Simulation summary

With LDA, we obtain for a neutral Se-on-S antisite in Al4Te2SeS (P3m1) (32-atom cell) a calculated widest band gap in the vicinity of the Fermi level of 0.713 eV and a calculated occupied-unoccupied gap of 0.713 eV.
With r2SCAN, we obtain for neutral H in an interstitial position (Hᵢ) in Br1 Cl4 Na5 (R3̄m) (30-atom cell) a calculated widest band gap in the vicinity of the Fermi level of 2.651 eV and a calculated occupied-unoccupied gap of 2.651 eV.
Calculations on an Au substitutional on Pt (AuPt) in platinum diiodide (PtI₂) (P1̄) (1 in 12) with HSE06 (remark: doubtful) yield a calculated widest band gap in the vicinity of the Fermi level of 0.529 eV and a net magnetic moment of the simulation cell (spin only) of 1 Bohr magnetons.
Calculations on SnGeS3Se (P1) with LDA yield a calculated widest band gap in the vicinity of the Fermi level of 1.764 eV and a calculated occupied-unoccupied gap of 1.764 eV.
Calculations on the neutral N vacancy (VN) (site 1 of 4) in Ge1 N4 Si2 (Cc) (28-atom cell) with PBE yield a calculated widest band gap in the vicinity of the Fermi level of 1.011 eV and a calculated occupied-unoccupied gap of 0.107 eV.
With r2SCAN, we obtain for a Mg substitutional on K (MgK) in Ag1 F4 K1 Li2 (I4̄) (1 in 4) a calculated widest band gap in the vicinity of the Fermi level of 2.850 eV and a calculated occupied-unoccupied gap of 0.000 eV.
Calculations on a Sb substitutional on As (SbAs) in CuAu-ordered Ga₂PAs (1 in 8) with PBE yield a calculated widest band gap in the vicinity of the Fermi level of 0.955 eV and a calculated occupied-unoccupied gap of 0.955 eV. When undoped GaP0.5As0.5 (alloy, F-43m) is measured, the band gap is 2.05 eV.
Calculations on strontium titanium oxide (SrTiO₃) (P4/mmm) (under -0.75% of biaxial strain in the (001) plane) with PBEsol yield a calculated widest band gap in the vicinity of the Fermi level of 1.804 eV and a calculated occupied-unoccupied gap of 1.804 eV. In experiments on unstrained SrTiO3 (Pm-3m), the band gap is 3.2 eV (bulk).
With r2SCAN, we obtain for 2H-molybdenum diselenide (P6₃/mmc) a calculated widest band gap in the vicinity of the Fermi level of 0.965 eV and a calculated occupied-unoccupied gap of 0.965 eV. Experimentally, MoSe2 (P63/mmc) has a band gap of 1.1 eV (2H, indirect, bulk).
With PBEsol+D3, we obtain for the neutral Ga vacancy (VGa) (site 3 of 3) in Al2 Ga3 In1 N6 (Cm) (36-atom cell) a calculated widest band gap in the vicinity of the Fermi level of 1.412 eV and a calculated occupied-unoccupied gap of 0.000 eV.
Calculations on Al2 Ga5 Sb7 (Imm2) with HSE06 yield a calculated widest band gap in the vicinity of the Fermi level of 1.086 eV and a calculated occupied-unoccupied gap of 1.086 eV.
Calculations on H2 Li1 N1 (C2) with r2SCAN yield a calculated widest band gap in the vicinity of the Fermi level of 3.941 eV and a calculated occupied-unoccupied gap of 3.941 eV.